DFT results

AsHf₂InPt₂ (I-42d); r²SCAN; magnetic moment: 0.0 μ_B/atom
CdPSb (112) (P4₁2₁2); r²SCAN; E_surf: 0.5 J/m^2
B₆Sc₃Ta (Amm2); r²SCAN; modulus of rigidity: 191 GPa; Young modulus: 433 GPa
HfTi2O6 (I41/amd), (101) surface; r2SCAN+rVV10; E_surf: 1.0 J/m^2
Al₃N₆Na (Pmn2₁); HSE06; calculated smallest valence-to-conduction band separation at the same k-point: 4.27 eV
Ag₂Te₁₇ (C2), temperature: 600, bands: hse06, carriers: electrons, doping: 19; AMSET without the carriers' screening of phonons (r2SCAN's bands fitted to HSE06's, with spin-orbit coupling); polar optical phonon (POP) fraction of intrinsic electron scattering at 600 K: 57 %; intrinsic electron–polar-phonon scattering rate at 600 K: 56.1 per ps; σ (AMSET, ne = 10¹⁹ cm⁻³, T = 600 K): 73 S/cm; AMSET thermopower at n = 10¹⁹ cm⁻³ and T = 600 K: -412 μV K⁻¹
MgNi3O4 (P4/mmm), (110) surface; r2SCAN+U; valence band maximum below the vacuum level: 5.1 eV
H₅NiSrY (P2₁/m); Meep, on r2SCAN with the gap of HSE06; polarization extinction ratio (PER) of the wire grid at 193 nm: 33.0 dB; WGP transmittance at 193 nm: 28 %
GaAl4P5 (Imm2); r2SCAN+rVV10; highest principal lattice thermal conductivity (LTC) at room temperature from an r2SCAN phonon BTE calculation: 55.53 W/m·K
AgAuSe₃Si (Cc), temperature: 600, bands: hse06, carriers: electrons, doping: 19; derived from AMSET without the carriers' screening of phonons (r2SCAN's bands fitted to HSE06's, with spin-orbit coupling), and from the phonons' Boltzmann equation (r2SCAN+rVV10); maximum n-type thermoelectric figure of merit at 600 K (κL scaled from 300 K): 1.42
HgPSb (P3m1); r2SCAN+rVV10; mass density: 8.17 g/cm^3; energy relative to competing phases: 122 meV/atom; cohesive energy of the solid: 2.24 eV per atom; density of states at the Fermi level: 0.26 per eV per atom
Ba₃O₁₂Sc₂SrTa₂ (P2₁/m); r²SCAN; ε(0): 44